* CeNiO3 (R-3c): MS0 cell volume per atom 11.0 Å³/atom
* Sr4Po3S (Pm-3m): B3PW91 theoretical bandgap energy 2.89 eV
* Ga3AlAsN3 (Pm): r2SCAN+SOC density of electronic states g(E) within roughly 0.2 eV on either side of the Fermi level 0.067 states/eV per atom
* Ca3MgCuAg (I4/mmm): LDA cell volume per atom 24.3 Å³/atom
* BaSrCuAs2 (Cmc2_1), shear strain of +3% between the [001] and [010] directions: HSE theoretical bandgap energy 0.00 eV
* LaY2NO2 (P-3m1): GGA-PBEsol B0 156 GPa
* Cd4ZnTe5 (I-4m2): PET-OMat-S+D3(BJ) (machine-learned potential) Hill shear modulus 13.84 GPa, isotropic Young's modulus in the Voigt–Reuss–Hill (VRH) scheme 37.33 GPa, c11 63.76 GPa, c12 23.12 GPa, c13 35.76 GPa, c33 53.19 GPa
* delafossite copper aluminum oxide (R-3m), +2% uniaxial deformation along [0001]: rigid-ion Morse (force field) E_strain 8.720 meV per atom, σ (uniaxial, tension positive) 13.75 GPa
* Sc3SeS (P2/m): r²SCAN cell volume per atom 20.8 Å³/atom
* KBaAs (F-43m): GGA-PBEsol lowest zone-centre optic mode frequency (negative when imaginary) 105.0 cm-1, birefringence (ne − no) 0.000
* tungsten oxytetrachloride (P-1): HSE06+D3(BJ) lowest zone-centre optic mode frequency (negative when imaginary) 37.89 cm-1
* rubidium tellurite (P321), biaxially strained by -1.5% in the (0001) plane: GGA-PBEsol lowest zone-centre optic mode frequency (negative when imaginary) 59.43 cm-1
* CdZnPb2As4 (I-4), on the lattice of CdZnPb2Sb4: r2SCAN+SOC density of electronic states g(E) within roughly 0.2 eV on either side of the Fermi level 0.097 states/eV per atom
* MgHf2Au3 (P4/mmm), pressurized to 10 GPa: optB86b-vdW density of electronic states g(E) within roughly 0.2 eV on either side of the Fermi level 0.706 states/eV per atom
* CsCuC2 (P4/mmm): LDA CBM effective mass 0.40 m_e
* BaLuF5 (P4/mmm): r²SCAN (remark: without LO-TO splitting) highest Γ-point phonon frequency 451 cm-1